Computed values

Q: What does HSE give for Cs2SrMnI6 (Fm-3m, No. 225)?
A: The calculated electronic band gap is 3.69 eV.

Q: What does rigid-ion Morse (force field) give for Ni2GeO4 (Fd-3m, No. 227) (at a pressure of 12 GPa) (remark: without LO-TO splitting)?
A: The highest Γ-point phonon frequency is 957 cm^-1.